[r2SCAN] La2Sn2O7 (lanthanum stannate) [Fd-3m]: volume = 14.0 Å³/atom
[HSE06] Ga6N [Immm]: volume = 19.1 Å³/atom
[r2SCAN] BaCu6Au2Te3 [P4mm]: volume = 20.4 Å³/atom
[r2SCAN] Pd5Ag2Au5 [P-4m2], (001) surface: surface energy = 1.34 J/m²
[r2SCAN] orthorhombic VCaO3 [Pnma]: theoretical density = 4.33 g/cm³, formation energy with respect to competing phases = -14 meV/atom, cohesive energy (E_coh) = 6.08 eV per atom, electronic DOS g(E_F) = 0.31 per eV per atom [experimental value: density = 4.291 g/cm³ (perovskite type, X-ray cell volume)]
[HSE06] ordered Mg0.5Zn0.5S [P-4m2]: magnetic moment = 0.00 μB per atom
[HSE06] NiPtSe2Br2 [P-3m1]: calculated band-gap energy = 1.74 eV
[r²SCAN+rVV10] Bi8PbSe [Imm2]: magnetic moment = 0.00 μB per atom